Calculated properties

optB88-vdW predicts that 2H-NbSe2 (space group P63/mmc) (+3% uniaxial strain along [1-100]) has a calculated band-gap energy of 0.00 eV. As measured, unstrained NbSe2 (P63/mmc) has a band gap of 0 eV (a metal, no gap). GGA-PBEsol predicts that HoSb2O4I (space group P4/mmm) has a calculated band-gap energy of 0.45 eV. LDA predicts that HgAgCa2As2 (space group P-6m2) (same cell size and shape as Ca2AgAuAs2) has a calculated band-gap energy of 0.00 eV. rev-vdW-DF2 predicts that Hf2TiTe6 (space group C2/m) (+2% biaxial strain in the (100) plane) has a calculated band-gap energy of 0.00 eV. PBEsol+DMFT predicts that FeSi5 (space group I4/mcm) (same cell size and shape as FeGa5) has a calculated band-gap energy of 0.00 eV. GW (G0W0@PBE) predicts that C14H14N4O4 (space group P-1) (at 2 GPa) has a calculated band-gap energy of 3.95 eV. DD-RSH-CAM gives ZnBr2 (space group P-3m1) a calculated band-gap energy of 5.38 eV. B3LYP predicts that CuBC4N4 (space group P-43m) has a calculated band-gap energy of 5.08 eV. HSE predicts that Cd2AgMgTe4 (space group Ama2) has a calculated band-gap energy of 0.00 eV. HSE gives beta-SnSe (space group Cmcm) a calculated band-gap energy of 0.49 eV. In the lab, SnSe (Pnma) shows a band gap of 0.92 eV (single crystal, grown by chemical vapour transport). WC predicts that lanthanum yttrium oxide (LaYO3) (space group Imma) (under biaxial strain of -1% in the (100) plane) has a calculated band-gap energy of 3.83 eV. r²SCAN predicts that AgIn8Bi2 (space group C2/m) (-3.6% biaxial strain in the (100) plane) has a calculated band-gap energy of 0.00 eV. vdW-DF-cx gives Ag8Nb (space group I4/mmm) a calculated band-gap energy of 0.00 eV. WC predicts that Ga2In3AsSb4 (space group R3m) (under biaxial strain of -0.5% in the (0001) plane) has a calculated band-gap energy of 0.00 eV. rev-vdW-DF2 predicts that MoWSSe2Te (space group P3m1) ((0001) biaxial strain, ε_∥ = +2%, ε_⊥ = 0) has a calculated band-gap energy of 0.00 eV. r²SCAN gives Al2Au5 (space group C2/c) (same cell size and shape as Cd5Al2) a calculated band-gap energy of 0.00 eV. As measured, unstrained Al2Au5 (orthorhombic) has a band gap of 0 eV (metallic, no gap). GGA-PBEsol predicts that Te2SeSO8 (space group Cm) (uniaxial strain ε = -0.8% along [100]) has a calculated band-gap energy of 2.73 eV. HSE predicts that Ca2Mg2CsAs3 (space group Pmmm) has a calculated band-gap energy of 1.30 eV. GW (G0W0@r2SCAN) gives InSiTe3 (space group C2/m) a calculated band-gap energy of 1.15 eV. HSE predicts that lead zinc tungstate (Pb2ZnWO6) (space group Fm-3m) has a calculated band-gap energy of 3.72 eV. evGW@r2SCAN gives Ge3SiC4 (space group P-6m2) (-2% uniaxial strain along [11-20]) a calculated band-gap energy of 2.31 eV. HSE predicts that Pd6SbTe2 (space group I4mm) (under biaxial strain of -0.5% in the (001) plane) has a calculated band-gap energy of 0.00 eV. SCAN predicts that Si5Ge6C (space group P3m1) (-0.75% uniaxial strain along [0001]) has a calculated band-gap energy of 0.00 eV. GGA-PBEsol gives Hf3SrBa2O9 (space group Cmmm) a calculated band-gap energy of 3.59 eV.